DFT results

G0W0 with spin-orbit coupling predicts that pyrochlore Lu2Sn2O7 has a calculated bandgap of 5.04 eV.

r2SCAN meta-GGA gives LaIrTe [No. 62] a cell volume per atom of 24.8 Å3/atom.

r2SCAN meta-GGA predicts that the (130) facet of Bi12SiO20 [No. 82] has an E_vac − E_VBM of 4.75 eV.

r2SCAN meta-GGA predicts that InAlS3 [No. 169] has a shear modulus of 19 GPa and an E of 47 GPa.

r²SCAN+rVV10 gives LiHf3S6 [No. 164] a total magnetic moment per atom of 0.00 μB per atom.

HSE06 hybrid DFT gives K2TiMoN4 [No. 29] a cell volume per atom of 17.2 Å3/atom.

HSE06 hybrid DFT gives SiPN3 [No. 9] a calculated lowest direct bandgap of 5.85 eV.

r²SCAN+rVV10 gives Cu4Mn13Al11Te32 [No. 81] a r2SCAN full-QHA average linear CTE at 300 K of 6.4 ppm/K and a fraction of the positive contribution to thermal expansion canceled by modes with negative Grüneisen parameters at 300 K (dispersion-corrected r2SCAN) of 30 %.

r2SCAN meta-GGA gives ZnPt3O7 [No. 148] a formation energy of -0.77 eV per atom.

r²SCAN+rVV10 predicts that Li2TaO3 [No. 71] has a polarization-dependent reflectance difference (633 nm) of 92 points.

r2SCAN meta-GGA predicts that Mg3Mo5Rh4 [No. 123] has a calculated bandgap of 0.00 eV.

r2SCAN meta-GGA gives MoReSi2 [No. 99] a cell volume per atom of 13.6 Å3/atom.